DFT results

r²SCAN+rVV10 shifted to the HSE06 gap predicts that triclinic C16H18N4O2 (space group P-1, No. 2) has a refractive index extrapolated to infinite wavelength of 1.75, a high-frequency dielectric constant of 3.07, a n(589 nm) of 1.79, a long-wavelength refractive-index anisotropy of 0.318, an optical anisotropy Δn (589 nm) of 0.353 and a ν_d of 29.
r²SCAN+U predicts that monoclinic Fe2Cu2Ge4O13 (space group P21/m, No. 11) has an electron DOS mass m_de of 23 m₀, an effective density of states in the conduction band at 300 K of 2.7e+21 per cm³, an energy separation to the next conduction band of the same spin of 0.00 eV, a hole effective mass m_h* of 16 m₀, a density of states effective mass of holes of 11 m₀ and an effective valence band density of states (300 K) of 8.6e+20 per cm³.
r2SCAN gives La2Au (space group Pnma) an average La Bader charge of 1.11 e and an average Au Bader charge of -2.22 e.
r2SCAN predicts that LaTaSe3 (space group C2/m) has a mean Bader basin volume V_Bader of La of 21.3 Å3, a mean Bader basin volume V_Bader of Ta of 14.8 Å3 and a mean Bader basin volume V_Bader of Se of 28.7 Å3.
r2SCAN gives monoclinic AuCuPd3 (space group C2/c, No. 15) a calculated bandgap of 0.0 eV.
r2SCAN gives tetragonal Ga3Rh4MgLa2 (space group P-4m2, No. 115) a Ga 4s orbital occupancy per atom of 1.2, a centre of gravity of the occupied Ga 4s states with respect to the Fermi energy of -6.86 eV, a Ga 4p orbital occupancy per atom of 2.1 and a centre of gravity of the occupied Ga 4p states with respect to the Fermi energy of -2.81 eV.
r²SCAN+U+rVV10 predicts that lithiophorite (LiMn3Al2O12H6) has a largest sphere-integrated spin magnetisation of 3.37 μ_B.
r2SCAN gives HfFeAl (space group Imma) an interband contribution to ε_2 at 3 eV of 13 and an interband contribution to ε_2 at 5 eV of 7.3.